1. NbSe$_{4}$W in Pmma: r²SCAN+rVV10 density of states within about 0.4 eV of the Fermi energy 0.439 states/eV per atom
2. GaBP2 in Cmmm: r²SCAN-L volume per atom 17 Å³ per atom
3. copper metasilicate (CuSiO$_{3}$) in Pmma: r2SCAN meta-GGA (remark: not the ground state) largest on-site spin moment 0.695 Bohr magnetons
4. (1 1 0)-oriented CsS$_{3}$Sn surface in P-1, slab thickness = 10.8 Å: r2SCAN meta-GGA ionization potential (IP) 5.4 eV
5. ScPtPdZn in I-4m2, neutral Pt vacancy, 32-atom cell: r2SCAN meta-GGA density of states within about 0.4 eV of the Fermi energy 0.406 states/eV per atom
6. Ge$_{3}$Hf$_{5}$ in P6$_{3}$/mcm, Be incorporated on the Ge sublattice (Be$_\text{Ge}$), 1 of 12 replaced: r²SCAN+SOC (remark: doubtful: it includes the strain energy of another functional's geometry) substitution energy E$_{sub}$ 1.6 eV
7. κ-AlCCo$_{3}$ in Pm-3m, neutral Co-on-Al antisite (Co$_\text{Al}$), simulation box of 35 atoms: GGA-PBEsol density of states within about 0.4 eV of the Fermi energy 0.852 states/eV per atom, spin polarization ratio near the Fermi energy -20.90 %, total magnetic moment per cell 4.791 Bohr magnetons, largest on-site spin moment 2.179 Bohr magnetons
8. CaGa$_{2}$N$_{4}$Si in I-42m, neutral missing Si atom (v$_\text{Si}$), simulation box of 32 atoms: PBEsol+D3(BJ) total magnetic moment per cell 4 Bohr magnetons, largest on-site spin moment 0.545 Bohr magnetons
9. Ti2Cr2C3N in R-3m, (11-20) surface, 5.9 Å film: r2SCAN meta-GGA density of states within about 0.2 eV of the Fermi energy 0.526 states/eV per atom
10. NbPd, slab model of the (100) surface, thickness t ≈ 9 Å (ordered-cell indices), V substitution at the outermost Nb sites: HSE06 hybrid DFT computed E$_{gap}$ 0.0 eV
11. LaInZnSe3 in P21/m: MACE-MPA-0 (machine-learned potential) formation enthalpy -1.1 eV/atom
12. Ga$_{3}$MnNi$_{2}$ in P4/mmm: HSE06 hybrid DFT (remark: doubtful: it includes the strain energy of another functional's geometry) formation enthalpy -0.3 eV/atom
13. AlNb$_{2}$V$_{3}$ in R-3m, Mo incorporated on the vanadium sublattice (Mo$_\text{V}$), 1 of 12 replaced: GGA-PBEsol substitution energy E$_{sub}$ -0.2 eV
14. YCoAl5 in P4/mmm: HSE06 hybrid DFT elastic stiffness coefficient c$_{33}$ 224.3 GPa, elastic stiffness coefficient c$_{44}$ 71.21 GPa, Poisson's ratio ν$_{H}$ in the Hill approximation 0.187
15. Cu$_{12}$Sr in C2/m, neutral Sr self-interstitial (Sr$_\text{i}$), Cu-rich limit, 26-atom supercell: HSE06 hybrid DFT (remark: doubtful: it includes the strain energy of another functional's geometry) formation energy E$_{f}$ 5.3 eV
16. (1 1 0)-oriented HfMoNb$_{2}$ surface in P4/mmm, slab thickness = 9.1 Å: DFT-LDA computed E$_{gap}$ 0.0 eV
17. CuPN2 in I-42d, Re substituting for P, 1 in 10: r2SCAN meta-GGA computed HOMO-LUMO gap 0.424 eV
18. Pt2Te in P63/mmc, (10-10) surface, 13.5 Å film: r2SCAN meta-GGA average nearest-neighbour interatomic distance 2.643 Å, film thickness measured between the outermost atomic centers 11.98 Å, minimum nearest-neighbour distance 2.567 Å
19. (1 0 0)-oriented Ag$_{2}$Al$_{2}$Sr surface in I4/mmm, slab thickness = 4.3 Å: GGA-PBEsol (remark: doubtful) density of states within about 0.2 eV of the Fermi energy 0.753 states/eV per atom
20. (0 1 0)-oriented O$_{4}$TaV surface in P2$_{1}$/c, slab thickness = 7.0 Å: r2SCAN meta-GGA net magnetization 0.3 μB per atom
21. As$_{2}$In$_{3}$P in Pm: PET-OMat-S (machine-learned potential) bulk modulus 51 GPa
22. In6GaSb7 in C2/m, Sn substituting for In (site 1 of 3), 1 in 18: HSE06 hybrid DFT (remark: doubtful: it includes the strain energy of another functional's geometry) substitution energy E$_{sub}$ 0.1 eV
23. Ir$_{5}$Nb$_{3}$Ta in Imm2: PBEsol+DMFT maximum long-time d-shell magnetic moment in the paramagnetic phase 0.089 Bohr magnetons, max. d-shell μ$_{inst}$ 1.713 Bohr magnetons, mass enhancement factor 1.050
24. Ge$_{5}$Si$_{8}$Sn in Cm, neutral Sn-on-Ge antisite (Sn$_\text{Ge}$) (next to 1 Ge, 1 Si and 2 Sn), simulation box of 28 atoms: r2SCAN meta-GGA mean radial displacement of the defect's first coordination shell (positive outward) 0.129 Å, largest displacement of a host atom 0.152 Å